Computed values

| Crystal | Space group | Functional | Result |
|---|---|---|---|
| potassium thallium gallium chloride (KTlGa₂Cl₈) | R-3, rhombohedral | r2SCAN+rVV10 | field gradient Vzz (K) 0.11 ×10²¹ V/m²; field gradient's asymmetry (K) 0.00; quadrupole coupling size (K) 0.160 MHz; highest NQR line (K) 0.080 MHz; field gradient Vzz (Tl) -6.57 ×10²¹ V/m²; field gradient's asymmetry (Tl) 0.00 |
| lithium calcium manganese fluoride (LiCaMnF₆) | C2/c, monoclinic | r2SCAN+U | calculated band gap 1.67 eV |